{"formula": "PtCoNiSi₆", "sg": "Imm2", "xc": "r2SCAN+rVV10", "density of states within about 0.2 eV of the Fermi level [states/eV per atom]": 0.136}
{"formula": "NpPd2Ge2", "sg": "I4/mmm", "xc": "HSE06", "density of states within about 0.2 eV of the Fermi level [states/eV per atom]": 0.424, "spin polarisation near the Fermi level [%]": -9.93, "largest spin moment on one atom [μB]": 3.914}
{"formula": "Ti₂GaN MAX phase", "case": "under uniaxial strain of +2.25% in the [0001] direction, other dimensions fixed", "xc": "r²SCAN", "density of states within about 0.2 eV of the Fermi level [states/eV per atom]": 0.410, "energy relative to the unstrained cell [meV/atom]": 6.035, "uniaxial stress, positive in tension [GPa]": 6.485}
{"formula": "CoCuAuNi₂", "sg": "P4mm", "case": "+1.6% (001) biaxial strain, out-of-plane dimension fixed", "xc": "HSE06", "remark": "doubtful: the cell isn't fully relaxed", "density of states within about 0.2 eV of the Fermi level [states/eV per atom]": 0.291, "spin polarisation near the Fermi level [%]": -16.16, "largest spin moment on one atom [μB]": 1.958, "energy relative to the unstrained cell [meV/atom]": -12.53, "mean in-plane stress, positive in tension [GPa]": 3.283}
{"formula": "VMoPd8", "sg": "P4/m", "xc": "r²SCAN", "density of states within about 0.2 eV of the Fermi level [states/eV per atom]": 0.825, "shear modulus (Hill average) [GPa]": 76.84, "Young's modulus (Hill average) [GPa]": 205.5, "elastic constant C11 [GPa]": 295.1, "elastic constant C12 [GPa]": 142.8, "elastic constant C13 [GPa]": 185.6}
{"formula": "Au₅Co", "sg": "Cmmm", "xc": "MS-PBEl", "density of states within about 0.2 eV of the Fermi level [states/eV per atom]": 1.217, "spin polarisation near the Fermi level [%]": -77.83, "largest spin moment on one atom [μB]": 2.024}
{"formula": "ordered TiIn₀.₈Ga₀.₂", "sg": "P4/mmm", "case": "uniaxial [110] strain of -3%", "xc": "LDA", "density of states within about 0.2 eV of the Fermi level [states/eV per atom]": 0.845}
{"formula": "Ba₂BiVN₄", "sg": "P4mm", "xc": "rev-vdW-DF2", "density of states within about 0.2 eV of the Fermi level [states/eV per atom]": 0.160}
{"formula": "CdAc₂O₄", "sg": "I4/mmm", "case": "lattice parameters set to MgAc₂O₄ values", "xc": "r²SCAN", "density of states within about 0.2 eV of the Fermi level [states/eV per atom]": 0.059}
{"formula": "Lu₃CP", "sg": "Cmcm", "xc": "r²SCAN", "density of states within about 0.2 eV of the Fermi level [states/eV per atom]": 0.651, "shear modulus (Hill average) [GPa]": 66.94, "Young's modulus (Hill average) [GPa]": 164.1, "Poisson's ratio (Hill average)": 0.226, "longitudinal speed of sound in a polycrystal [km/s]": 4.363, "transverse speed of sound in a polycrystal [km/s]": 2.598}
{"formula": "MoZn", "sg": "I4/mmm", "case": "+2% (100) biaxial strain, out-of-plane dimension fixed", "xc": "r2SCAN+rVV10", "density of states within about 0.2 eV of the Fermi level [states/eV per atom]": 0.344, "energy relative to the unstrained cell [meV/atom]": 14.61, "mean in-plane stress, positive in tension [GPa]": 7.537}
{"formula": "Sn3Si2", "sg": "Imma", "xc": "PBEsol", "density of states within about 0.2 eV of the Fermi level [states/eV per atom]": 0.074}
{"formula": "Y₂Pt₆B", "sg": "Fm3̄m", "xc": "SCAN", "density of states within about 0.2 eV of the Fermi level [states/eV per atom]": 0.618}
{"formula": "Nb₃SnC", "sg": "Cmcm", "case": "+3% (100) biaxial strain", "xc": "EV93", "remark": "doubtful", "density of states within about 0.2 eV of the Fermi level [states/eV per atom]": 0.707}
{"formula": "LiYbGa", "sg": "P-6m2", "xc": "r2SCAN-L", "density of states within about 0.2 eV of the Fermi level [states/eV per atom]": 0.650}
{"formula": "Ag₆CdGa", "sg": "P4/mmm", "xc": "HSE06", "remark": "doubtful: the cells may differ in a second way, such as a distortion that only some of them made, so their differences needn't come from the stated change", "density of states within about 0.2 eV of the Fermi level [states/eV per atom]": 0.267}
{"formula": "FePt₂Ni", "sg": "P4/mmm", "case": "-0.75% (001) biaxial strain", "xc": "r2SCAN+SOC", "density of states within about 0.2 eV of the Fermi level [states/eV per atom]": 0.601, "largest spin moment on one atom [μB]": 3.426, "largest orbital moment on one atom, in size [μB]": 0.067}
{"formula": "Al₂B₃N₃P₂", "sg": "R3m", "xc": "rev-vdW-DF2", "density of states within about 0.2 eV of the Fermi level [states/eV per atom]": 0.129}
{"formula": "Ta3Zr2Fe2", "sg": "C2/m", "case": "+2.4% biaxial strain in the (001) plane", "xc": "r²SCAN", "density of states within about 0.2 eV of the Fermi level [states/eV per atom]": 0.940, "energy relative to the unstrained cell [meV/atom]": 8.338, "mean in-plane stress, positive in tension [GPa]": 2.359}
{"formula": "PdCuSn₆", "sg": "R3̄", "case": "lattice parameters set to PdAuSn₆ values", "xc": "LDA", "remark": "doubtful", "density of states within about 0.2 eV of the Fermi level [states/eV per atom]": 0.456}
{"formula": "MnCo2Tl3", "sg": "P4/mmm", "xc": "PBEsol+SOC", "density of states within about 0.2 eV of the Fermi level [states/eV per atom]": 1.117, "largest spin moment on one atom [μB]": 3.740, "largest orbital moment on one atom, in size [μB]": 0.106}
{"formula": "CoPd", "sg": "Pmma", "xc": "rMS-RPBEl", "density of states within about 0.2 eV of the Fermi level [states/eV per atom]": 0.712, "mean Fermi velocity [10⁵ m/s]": 3.686, "spin polarisation near the Fermi level [%]": -62.33, "largest spin moment on one atom [μB]": 2.069, "experiment": "CoPd (phase not stated): ordered moment = 1.97 μB (for Co, neutron diffraction)"}
{"formula": "Hf₂ZrMoN₂", "sg": "Amm2", "xc": "HSE06", "density of states within about 0.2 eV of the Fermi level [states/eV per atom]": 0.284}
{"formula": "Mo3Ga2", "sg": "P4/mbm", "case": "on the lattice of Mo3Al2", "xc": "PBEsol", "density of states within about 0.2 eV of the Fermi level [states/eV per atom]": 0.757}
{"formula": "BaCu₂P₂", "sg": "I4/mmm", "xc": "WC", "density of states within about 0.2 eV of the Fermi level [states/eV per atom]": 0.498}
{"formula": "CoAg₄Cu₃", "sg": "P3m1", "xc": "PBEsol", "density of states within about 0.2 eV of the Fermi level [states/eV per atom]": 0.506, "spin polarisation near the Fermi level [%]": -41.49, "largest spin moment on one atom [μB]": 1.773}
{"formula": "Mn₂MoN", "sg": "R3m", "case": "-2% (112̄0) biaxial strain", "xc": "HSE06", "density of states within about 0.2 eV of the Fermi level [states/eV per atom]": 0.444, "spin polarisation near the Fermi level [%]": -7.80, "largest spin moment on one atom [μB]": 2.917}
{"formula": "VCd₃", "sg": "Pm3̄m", "case": "under uniaxial strain of -1.5% in the [110] direction, other dimensions fixed", "xc": "PBEsol", "remark": "not the ground state; doubtful: the cells may be in different spin or electronic states, so their differences needn't come from the stated change", "density of states within about 0.2 eV of the Fermi level [states/eV per atom]": 0.661, "mean Fermi velocity [10⁵ m/s]": 2.960, "largest spin moment on one atom [μB]": 0.000, "energy relative to the unstrained cell [meV/atom]": -10.67, "uniaxial stress, positive in tension [GPa]": -0.055}
{"formula": "Ca₂Pd₄AgSb₃", "sg": "P4̄m2", "xc": "r2SCAN+rVV10", "remark": "doubtful", "density of states within about 0.2 eV of the Fermi level [states/eV per atom]": 0.398}
{"formula": "RuIr₈", "sg": "I4/mmm", "case": "uniaxial [100] strain of +3%", "xc": "vdW-DF3-opt2", "density of states within about 0.2 eV of the Fermi level [states/eV per atom]": 0.894}
{"formula": "TaRhPdZn", "sg": "I4̄m2", "xc": "PBEsol", "density of states within about 0.2 eV of the Fermi level [states/eV per atom]": 0.408, "mean Fermi velocity [10⁵ m/s]": 2.576}
{"formula": "Nb₃Co₂NiSi₃", "sg": "P3m1", "case": "under uniaxial strain of +2% in the [0001] direction, other dimensions fixed", "xc": "optB88-vdW", "density of states within about 0.2 eV of the Fermi level [states/eV per atom]": 0.403}